First-principles data

crystal  space group  system  theory  remark  result
Ti2Sn3  Cmce, no. 64  r²SCAN geometry, a < c < b setting  r²SCAN + Boltzmann transport with a constant relaxation time  this method missed its lab check on Hall coefficients for a constant mean free path; the mean Hall coefficient's sign depends on the scattering that is assumed; so anisotropic that a polycrystal's value can lie far from the mean  ordinary weak-field Hall coefficient at 295 K (negative if electron-like) (field along a) -2.36 ×10⁻¹⁰ m³/C; ordinary weak-field Hall coefficient at 295 K (negative if electron-like) (field along b) -3.82 ×10⁻¹⁰ m³/C; ordinary weak-field Hall coefficient at 295 K (negative if electron-like) (field along c) -13.4 ×10⁻¹⁰ m³/C; ordinary weak-field Hall coefficient at 295 K (negative if electron-like) (averaged over directions) -6.53 ×10⁻¹⁰ m³/C
Ir/RuAl(110) (single adatom, bare surface)  -  -  rev-vdW-DF2  -  distance to the nearest Al atom (at the easiest hop's saddle) 2.32 Å; height above the clean surface's outermost atom (at the easiest hop's saddle) 1.73 Å; Bader charge (at the easiest hop's saddle) -1.04 e; magnitude of its Hirshfeld spin moment (at the easiest hop's saddle) 0.00 μB
step *Ru(acac)3 → *Ru(CH3C(O)CHC(CH2)O)(acac)2 + *H on the (10-15) facet of ruthenium  -  acac: acetylacetonate  harmonic transition-state theory on rev-vdW-DF2  this method missed its lab check on barriers  log10 of the forward rate constant in s⁻¹ (200 °C) 9.0; log10 of the forward rate constant in s⁻¹ (300 °C) 9.6; log10 of the forward rate constant in s⁻¹ (400 °C) 10.0; log10 of the backward rate constant in s⁻¹ (300 °C, per site at unit coverages) 1.4; log10 of the reaction probability per collision from the gas (300 °C) 0.0
O vacancy with 2 added F atoms near the amorphous SiO2/amorphous InGaZnO4 interface  -  1.2 Å into the a-InGaZnO4 from interface 2  HISS  one site in one model; shallow levels aren't counted  stable charge across the gap of amorphous InGaZnO4 0.00 e
gas-phase dissociative ionization e⁻ + Bi(OMe)3 → Bi(OMe)2 + OCH3⁺ (rearranged) + 2 e⁻  -  -  CCSD(T)//ωB97X-D3(BJ)  not checked against measurements  thermochemical threshold energy at 0 K 10.00 eV
gas-phase reaction SbEt → Sb + Et  -  -  ωB97M(2)//PBE0-D3(BJ)  -  bond dissociation enthalpy at 298 K 193.7 kJ/mol
Sc-doped rocksalt AlN with 33.3% of the cation sites substituted  -  zero external stress, random alloy modelled by one Al32Sc16N48 SQS  r²SCAN+rVV10  -  mean Bader charge of Al 2.52 e; mean Bader charge of Sc 1.89 e; mean Bader charge of N -2.31 e
zincite (ZnO)  -  As substituting for Zn (As_Zn), charge +2, spin 1/2, about C3v symmetry, nucleus: As with 4 O at 1.79 to 1.86 Å, part of the defect and with the most spin  PBEsol on HSE06 geometries  this charge is never the stable one  quadrupole coupling eQVzz/h of ⁷⁵As -13.5 MHz; net spin on the atom (in its Voronoi cell) 0.176 electrons
amorphous indium gallium oxide with an atomic In:Ga ratio of 1:2  -  O atom (bonded to 2 In and 1 Ga; to 2 In and 2 Ga without the defect; 3.71 Å from the defect) at an O vacancy holding one H (charge -1; as H on metal; the missing O was bonded to 2 In and 1 Ga; nearest metals Ga at 1.5 Å, In at 2.0 Å, In at 2.4 Å, Ga at 3.0 Å and Ga at 3.4 Å)  HSE06 on r²SCAN geometries  such values missed their lab check; a learned potential made the glass; metals trap two of the electrons, and in HSE06 such forms are almost never as stable as charge +1  quadrupole coupling C_Q of ¹⁷O 4.75 MHz
amorphous Si2N2O (1.7 NH2/nm², 3.4 OH/nm², 3.4 NH/nm²)  -  MoF6 adsorbed, A = 1.18 nm² per cell  ωB97M-V//r²SCAN+rVV10  not checked against measurements; includes a surface proton's move; one patch of a glass that a learned potential made; the slab has a lower form  molecular adsorption energy (negative if bound) -1.15 eV
[ZrF(H2O)7]³⁺(aq) + F⁻(aq) ⇌ [ZrF2(H2O)6]²⁺(aq) + H2O  -  -  r²SCAN-D4/SMD//B3LYP-D4 with no outer waters  the same calculation in ωB97M-V/SMD missed its lab check; the method's mean absolute error on like measurements is 8.8 log units  log10 of the binding constant at 25 °C 28.7
asymmetric Σ3 [1-10] tilt grain boundary with (441)/(225) boundary planes in fcc Ir  -  -  r2SCAN  -  shortest Ir-Ir distance 2.61 Å
gas-phase reaction SnCl2(NMe2)2 → SnCl2(NMe2) + NMe2  -  -  a collision-limit estimate on r²SCAN-D4//PBE0-D3(BJ)  not checked against measurements  log10 of an upper bound on the high-pressure rate constant in s⁻¹ (200 °C) 1.8; log10 of an upper bound on the high-pressure rate constant in s⁻¹ (300 °C) 5.1; log10 of an upper bound on the high-pressure rate constant in s⁻¹ (400 °C) 7.4
Rh thermal ALD on Rh(111) with Rh(Me-amd)(CO)2 precursor and H2O co-reactant  -  doses: 10 Pa for 2 s then 100 Pa for 10 s, with 5 s purges, Me-amd: N,N'-dimethylacetamidinate  a mean-field microkinetic model on r²SCAN+rVV10//rev-vdW-DF2 (worse than guessing on published processes)  this model missed its lab check; the model has no sink for the precursor's carbon, so any that stays limits growth; the slab's lower magnetic state isn't used; no growth of Rh, with solid C favoured; that may be false, as this functional puts deposition too far uphill  net Rh growth per cycle (100 °C) 0.00 atoms/nm²; net Rh growth per cycle (200 °C) 0.00 atoms/nm²
gas-phase reaction ZrF3(OH) → ZrF2(OH) + F  -  -  a collision-limit estimate on r²SCAN-D4//PBE0-D3(BJ)  not checked against measurements  log10 of an upper bound on the high-pressure rate constant in s⁻¹ (200 °C) -54.3; log10 of an upper bound on the high-pressure rate constant in s⁻¹ (300 °C) -41.9; log10 of an upper bound on the high-pressure rate constant in s⁻¹ (400 °C) -33.1
amorphous InGaZnO4  -  In atom (bonded to 6 O; to 5 O without the defect; 3.12 Å from the defect) at interstitial H (charge -1; as a hydroxyl; nearest metals Zn at 2.2 Å, Ga at 2.2 Å, Ga at 2.6 Å, Zn at 2.8 Å and In at 3.1 Å)  r2SCAN  not checked against measurements; a learned potential made the glass; metals trap two of the electrons, and in HSE06 such forms are almost never as stable as charge +1; includes a lasting rearrangement of the glass; without the cell's charged background, about 0.2 eV higher per unit of positive charge; with the core hole its sign may differ  initial-state In 1s binding-energy shift (relative to its element's mean in the defect-free film) 0.34 eV; initial-state In 1s binding-energy shift (relative to the same atom without the defect) -0.04 eV
amorphous indium zinc oxide with an atomic In:Zn ratio of 1:5  -  H atom (neighbours Zn at 1.64 Å (which has 3 O), Zn at 1.71 Å (3 O); nearest O at 2.54 and 2.58 Å) at interstitial H (charge -1; as H on metal; nearest metals Zn at 1.6 Å, Zn at 1.7 Å, Zn at 2.4 Å, Zn at 2.6 Å and Zn at 3.1 Å)  LAK on r²SCAN geometries  such values missed their lab check, which had only other elements; a learned potential made the glass; usually not the lowest form at this charge  quadrupole coupling C_Q of ²H 0.079 MHz; field-gradient asymmetry η 0.10
α-cristobalite SiO2(101) surface with 4.9 single silanol groups per nm²  -  O atom (in Cl3H2MoO2; bonded to H and Mo; donating an H bond to O; one of 2 alike) of the adsorbed product of the step O-MoOCl3* + H2O → O-MoCl3(OH)2* (earlier: MoOCl4 binds at O-H and loses Cl as HCl), θ = 0.61 nm⁻²  PBEsol ΔSCF on r²SCAN+rVV10 geometries  not checked against measurements; the product may have lower forms  core-level O 1s binding-energy shift (relative to O bonded to Mo in gaseous MoOCl4) -1.28 eV
wet-etch step in which aqueous OH⁻ breaks the Ge-O bond of the GeO2 cluster model Ge(OH)F2-OGe(OH)3  -  plus 3 explicit H2O, etchant conc. 1 M, proceeding associatively  PBE0-D3(BJ)/SMD//B3LYP-D4  this method missed its lab check  Gibbs energy barrier at 25 °C (largest rise from the reactants or any minimum reached first) 57.9 kJ/mol; log10 of the Eyring rate per bond in s⁻¹ (25 °C, 1 mol/L of etchant) 2.7
(10-10) surface of AlN with one NH2 bonded to each outermost aluminum atom and one H to each outermost nitrogen atom  -  etch step *Al + *NH2 + HF(g) + HF(g) → *Al-F + HF(g) + NH3(g) (HF turning NH2 into NH3, with a second HF as the proton's relay), simulation cell of 0.93 nm²  r²SCAN+rVV10  the saddle covers only a later part of the step; so low a frequency is only rough  lower bound on the transition state's imaginary frequency 107 cm-1
reaction 3 [Al(N(CH3)2)3]2(g) + 4 Ti(CH3)Cl3(g) → TiAl2(s) + 4 Al(N(CH3)2)2(CH3)(g) + 3 TiCl4(g) + 10 CH3NCH2(g) + 5 H2(g)  -  -  ωB97M-V with measured sublimation enthalpies and rev-vdW-DF2's formation energy of the solid  this method missed its lab check  reaction enthalpy at 298 K 18.63 eV
one Ni atom on free-standing monolayer h-BN with a single B vacancy  -  at the transition state for passing through  r²SCAN+rVV10  -  distance from the sheet's mid-plane 0.00 Å; Bader charge of Ni 1.09 e; Hirshfeld moment of Ni 0.76 μB; net spin moment 1 μB; shortest Ni-N distance 1.72 Å; deformation energy of the sheet 0.82 eV
rock salt AlN with Ga on 50% of the cation sites  -  stress-free, one quasi-random Al24Ga24N48 cell  PBEsol  the same calculation in r2SCAN+rVV10 missed its lab check  energy relative to the wurtzite phase 576.3 meV per formula unit
organosilica glass (SiCOH) with equimolar CH3 and Si (model composition Si22C22O33H66)  -  one NH3 molecule, guest stationary in the most stable position of one cell, its centre 2.51 Å from the nearest atom of the empty glass, nearest guest–host pair H–O at 2.35 Å  r²SCAN+rVV10  the glass is a bond-switching model  harmonic wavenumber of the guest with the glass held still (highest mode) 3560 cm-1; harmonic wavenumber of the guest with the glass held still (2nd highest mode) 3550 cm-1; harmonic wavenumber of the guest with the glass held still (3rd highest mode) 3430 cm-1; harmonic wavenumber of the guest with the glass held still (4th highest mode) 1650 cm-1; harmonic wavenumber of the guest with the glass held still (5th highest mode) 1630 cm-1; harmonic wavenumber of the guest with the glass held still (6th highest mode) 1040 cm-1
CH3 adsorbate on the Al3Sc(111) slab with mixed Al–Sc termination and a pre-existing Al adlayer of 16.4 atoms/nm²  -  in-plane cell area 1.16 nm²  rev-vdW-DF2  the surface itself rearranges  shortest bond from adsorbate C to surface Al 1.97 Å; C-H bond length within the adsorbate 1.10 Å
Zr in place of one Mo atom 4.4 Å below the Mo(110) surface  -  -  rev-vdW-DF2  this method missed its lab check on pure metals  substitution energy (Zr taken from solid Zr, Mo returned to solid Mo) -0.25 eV
gas-phase dissociative electron attachment e⁻ + Si(iPr)F3 → Si(iPr)F2⁻ + F  -  -  r²SCAN-D4//ωB97X-D3(BJ)  not checked against measurements  thermochemical threshold energy at 0 K 5.38 eV
aqueous cleavage of the Ga-O bond of Ga(OH)2(H2O)-OZn(OH)(H2O)2 (a cluster model of an oxide of In, Ga, Zn or Sn, such as IGZO or ITO) by HF2⁻  -  3 extra explicit H2O, [etchant] = 1 M, incoming ligand coordinates to the metal first  ωB97M-V/SMD//B3LYP-D4  this method missed its lab check; the metal has fewer neighbors than in many solids, so may react far more easily than its film; the metal may hold too few waters; ωB97M-V's barriers on metals are below measured ones; forms with a further bridge, which can be much lower, were left out  gas-phase electronic part of the Gibbs energy barrier at 25 °C 37.0 kJ/mol; continuum solvation part of the Gibbs energy barrier at 25 °C -2.1 kJ/mol; zero-point part of the Gibbs energy barrier at 25 °C -4.1 kJ/mol; thermal enthalpy part of the Gibbs energy barrier at 25 °C 0.1 kJ/mol; entropic (-TΔS) part of the Gibbs energy barrier at 25 °C -2.6 kJ/mol
an isolated pair of neutral Sc and In atoms  -  lowest electronic state found, relative to the separate atoms  scalar-relativistic PBE0  not checked against measurements  interaction energy (1.3 Å apart) 47.40 eV; interaction energy (1.4 Å apart) 32.51 eV; interaction energy (1.5 Å apart) 22.40 eV; interaction energy (1.6 Å apart) 15.39 eV; interaction energy (1.8 Å apart) 7.068 eV; interaction energy (2 Å apart) 3.000 eV
gaseous GeMeBr3  -  name: tribromo(methyl)germane  binary-encounter-Bethe (BEB) theory on Hartree-Fock orbitals with an ωB97M-V threshold  not checked against measurements  total electron-impact ionization cross section at 100 eV 16.1 Å²; total electron-impact ionization cross section at 200 eV 12.1 Å²; total electron-impact ionization cross section at 500 eV 6.82 Å²; total electron-impact ionization cross section at 1000 eV 4.06 Å²
clean W(110)  -  C atom (in C4H10AlO; bonded to 3 H and Al) of reacted AlMe2(OiPr) (split into C4H10AlO (on W) and CH3 (on W)), θ = 0.88 nm⁻²  r²SCAN ΔSCF on r²SCAN+rVV10 geometries  not checked against measurements; other products may be lower; a charge-transfer final state, so the main line may lie higher  core-level C 1s binding-energy shift (relative to C bonded to 3 H and Al in gaseous AlMe2(OiPr), after adding the adsorbate-free surface's work function) -1.05 eV; final-state (screening) part of the C 1s shift (relative to C bonded to 3 H and Al in gaseous AlMe2(OiPr), after adding the adsorbate-free surface's work function) -1.99 eV
lone aluminum atom on a free-standing one-layer 1H-WS2 membrane with one vacant S column (two S atoms missing)  -  -  HSE06+rVV10 on r²SCAN+rVV10 geometries  not checked against measurements; assumes that the spin changes freely  barrier to pass through the sheet from where it lands 2.89 eV